| crystal | symmetry | case | functional | remark | result |
|---|---|---|---|---|---|
| insizwaite (PtBi2) | - | Al in dilute solid solution | r2SCAN+rVV10 | it replaces Bi; with a chemical potential of -0.26 eV for the replaced atom | heat of solution with respect to the pure elemental solute -0.10 eV |
| LaRu2As2 | I4/mmm | dilute V solute | r2SCAN meta-GGA | it replaces Ru; with a chemical potential of 0.0 eV for the replaced atom | heat of solution with respect to the pure elemental solute 0.20 eV |
| ZrCu2Zn | Fm-3m | Al in dilute solid solution | r2SCAN meta-GGA | it replaces Zn; with a chemical potential of -0.35 eV for the replaced atom | heat of solution with respect to the pure elemental solute -1.13 eV |
| ordered W0.5Mo0.5 | Fd-3m | Sr in dilute solid solution | r2SCAN meta-GGA | it replaces Mo; with a chemical potential of 0.0 eV for the replaced atom | heat of solution with respect to the pure elemental solute 5.50 eV |
| α-Ta2C | P-3m1 | Se in dilute solid solution | r2SCAN meta-GGA | it replaces C; with a chemical potential of -2.09 eV for the replaced atom | heat of solution with respect to the pure elemental solute 2.39 eV |
| CaAg2Ge2 | I4/mmm | La in dilute solid solution | r2SCAN meta-GGA | it replaces Ca; with a chemical potential of -1.68 eV for the replaced atom | heat of solution with respect to the pure elemental solute -2.66 eV |
| Co3Ga2Ge | Cmmm | Pd in dilute solid solution | r2SCAN meta-GGA | it replaces Co; with a chemical potential of -0.14 eV for the replaced atom | heat of solution with respect to the pure elemental solute -0.48 eV |
| B33 TiNi | - | Ir in dilute solid solution | r2SCAN meta-GGA | it replaces Ni; with a chemical potential of -0.76 eV for the replaced atom | heat of solution with respect to the pure elemental solute -1.74 eV |
| WCoP | Pnma | dilute Ir solute | r2SCAN meta-GGA | it replaces Co; with a chemical potential of -0.25 eV for the replaced atom | heat of solution with respect to the pure elemental solute 0.25 eV |
| AlB2-type TaB2 | P6/mmm | dilute Nb solute on Ta's site | r2SCAN meta-GGA | with a chemical potential of -1.32 eV for the replaced atom | heat of solution with respect to the pure elemental solute -1.58 eV |
| La5Ru3Al2 | I213 | Ta in dilute solid solution | r2SCAN meta-GGA | it replaces Al; with a chemical potential of -1.09 eV for the replaced atom | heat of solution with respect to the pure elemental solute 0.82 eV |
| Co3NiSi8 | Pm-3m | dilute B substituting for Si | r2SCAN meta-GGA | with a chemical potential of -0.3 eV for the replaced atom | heat of solution with respect to the pure elemental solute 1.71 eV |
| hexagonal Mn3Sn | - | Al in dilute solid solution | r2SCAN meta-GGA | it replaces Sn; with a chemical potential of -0.16 eV for the replaced atom | heat of solution with respect to the pure elemental solute -0.43 eV |
| AlB2-type MnB2 | - | dilute O substituting for B | r2SCAN meta-GGA | with a chemical potential of -0.08 eV for the replaced atom | heat of solution with respect to the pure elemental solute 1.07 eV |
| Mg2CoRh5B2 | P4/mbm | Zr in dilute solid solution | r2SCAN meta-GGA | it replaces Mg; with a chemical potential of -1.59 eV for the replaced atom | heat of solution with respect to the pure elemental solute -2.85 eV |
| Sr2RhO4 | I41/acd | Fe in dilute solid solution | r2SCAN meta-GGA | it replaces Rh; with a chemical potential of -1.2 eV for the replaced atom | heat of solution with respect to the pure elemental solute -3.14 eV |
| Ca3Rh8B6 | Fmmm | P in dilute solid solution | r2SCAN meta-GGA | it replaces B; with a chemical potential of -1.11 eV for the replaced atom | heat of solution with respect to the pure elemental solute -1.70 eV |
| Mn2Al3 | P4132 | Cu in dilute solid solution | r2SCAN meta-GGA | it replaces Al; with a chemical potential of -0.16 eV for the replaced atom | heat of solution with respect to the pure elemental solute -0.18 eV |
| beta-MoB2 | R-3m | dilute Si solute | r2SCAN meta-GGA | it replaces B; with a chemical potential of -0.3 eV for the replaced atom | heat of solution with respect to the pure elemental solute 0.82 eV |
| Y3NiIr2In3 | P-62m | Ca in dilute solid solution | r2SCAN meta-GGA | it replaces Y; with a chemical potential of -1.4 eV for the replaced atom | heat of solution with respect to the pure elemental solute -0.46 eV |
| fcc Rh | - | Co in dilute solid solution | r2SCAN meta-GGA | it replaces Rh | heat of solution with respect to the pure elemental solute 0.21 eV; ΔH_sol at saturation 0.27 eV; volume change -1.9 Å³ per solute atom; μ_solute 2.2 μ_B |
| CaPtAl | Pnma | Mn in dilute solid solution | r2SCAN meta-GGA | it replaces Al; with a chemical potential of -0.78 eV for the replaced atom | heat of solution with respect to the pure elemental solute 0.16 eV |
| ordered TiGe0.5Si1.5 | C2221 | Sb in dilute solid solution | r2SCAN meta-GGA | it replaces Ge; with a chemical potential of 0.0 eV for the replaced atom | heat of solution with respect to the pure elemental solute 0.72 eV |
| rock-salt TaC | Fm-3m | dilute Sn solute | r2SCAN meta-GGA | it replaces Ta; with a chemical potential of -1.38 eV for the replaced atom | heat of solution with respect to the pure elemental solute 3.99 eV |
| δ1-MoN | - | Ru in dilute solid solution | r2SCAN meta-GGA | it replaces Mo; with a chemical potential of 0.0 eV for the replaced atom | heat of solution with respect to the pure elemental solute 1.57 eV |
| CaMnBi2 | P4/nmm | Sn in dilute solid solution | r2SCAN+rVV10 | it replaces Bi; with a chemical potential of -0.12 eV for the replaced atom | heat of solution with respect to the pure elemental solute 0.19 eV |
| bcc W | - | Mo in dilute solid solution | r2SCAN meta-GGA | it replaces W | heat of solution with respect to the pure elemental solute 0.00 eV; ΔH_sol at saturation 0.01 eV; volume change -0.2 Å³ per solute atom; strongest impurity–vacancy binding energy (vacancy on a neighbouring site) 0.03 eV |
| Ti8CN7 | Fm-3m | Si in dilute solid solution | r2SCAN meta-GGA | it replaces Ti; with a chemical potential of -2.24 eV for the replaced atom | heat of solution with respect to the pure elemental solute 1.73 eV |
| C40 NbSi2 | - | P in dilute solid solution | r2SCAN meta-GGA | it replaces Si; with a chemical potential of -0.3 eV for the replaced atom | heat of solution with respect to the pure elemental solute -0.45 eV |
| ZrIn3 | I4/mmm | dilute Ga solute | r2SCAN meta-GGA | it replaces In; with a chemical potential of -0.13 eV for the replaced atom | heat of solution with respect to the pure elemental solute -0.37 eV |
| filled β-Mn-type Mo3Pd2N | - | Al in dilute solid solution | r2SCAN meta-GGA | it replaces Pd; with a chemical potential of -0.17 eV for the replaced atom | heat of solution with respect to the pure elemental solute -1.62 eV |
| B31 NiSi | - | Cu in dilute solid solution | r2SCAN meta-GGA | it replaces Ni; with a chemical potential of -0.85 eV for the replaced atom | heat of solution with respect to the pure elemental solute 0.52 eV |